Calculated properties

crystal  symmetry  theory  cell volume per atom [Å³ per atom]
cubic Ti2SrBaO6  Fm-3m  PET-OMat-S (machine-learned potential)  12.7
tetragonal SnGeS4  I41/a  r²SCAN+D3(BJ)  24.1
monoclinic Al2Ga2InAs5  Cm  PBE  24.8
orthorhombic In5P2Sb3  Imm2  LDA  30.1